When AlB2-type zirconium diboride is calculated with rev-vdW-DF2, the mean density of states in a window of roughly ±0.2 eV centred on E_F is 0.102 states/eV per atom.
We ran MS-PBEl on Fe4HfSi3 [P4/mmm, no. 123] (-1% (001) biaxial strain) (remark: doubtful: the average over energy may be far from the value at the Fermi level itself, and can even change the other way) and found that its mean density of states in a window of roughly ±0.2 eV centred on E_F is 0.188 states/eV per atom.